Calculated properties

| compound | symmetry | case | theory | nearest-neighbor distance of Hf in the bulk [Å] | Lowdin charge of Hf, bulk [e] |
|---|---|---|---|---|---|
| Nb | Im-3m | Hf on Nb's site at the 1/2⟨111⟩ edge dislocation, Burgers vector 1/2⟨111⟩, line along ⟨112⟩, glide plane (110), one defect per 8.0 Å of line | DFT-PBEsol | 2.89 | -0.03 |